First-principles data

crystal	space group	theory	calculated least direct gap with spin-orbit coupling [eV]
Lu3TaO7	Pnma	r²SCAN	3.81
Ba₂CeTa₂N₆	I4/mmm	r²SCAN	1.26
Rb₃AcBi₂S₆	C2/m	r2SCAN+rVV10	2.00
LaPoF	P6₃/mmc	r²SCAN	0.30
Ra₃TeSe₂	P3̄m1	r2SCAN+rVV10	2.15
SrLa₂Te₄	Cmcm	r2SCAN+rVV10	1.21
TlCdInBr₄	P2₁/m	r2SCAN+rVV10	2.69
SrInIO6	P-31c	r²SCAN	3.11
KBi2SbO6	R3	r²SCAN	2.63
Pb2B5O9Br	Pnn2	r²SCAN	3.48
Cs₂TlMg₂Br₇	I4/mmm	r2SCAN+rVV10	4.05
Tl2Se5	C2/m	r2SCAN+rVV10	0.46